DFT results

## Rh in Fm-3m, cubic, free-standing wire, 0.43 nm across and running along [111],, competing magnetic solution, moments as large as 1.38 μB adding up to 9.28 μB over the 7-atom periodic cell
RPBE on rescaled r2SCAN geometries results
remark: not checked against measurements; functionals differ widely on its moments; another spin state competes
ballistic Landauer conductance normalised to wire cross-sectional area (axial current, 300 K): 1.36 ×10¹⁵ S/m²

## TiSi₂ in Fddd, orthorhombic, free-standing wire, 0.47 nm across and running along [100],, with a the shortest axis and c the longest, 6 atoms per repeat, as Ti2Si4, in a competing spin state with moments of up to 0.34 μB that sum to 0.34 μB
PBEsol on rescaled r2SCAN geometries results
remark: not checked against measurements; partly reconstructed from the ideal cut; another spin state competes
ballistic Landauer conductance normalised to wire cross-sectional area (axial current, 300 K): 0.860 ×10¹⁵ S/m²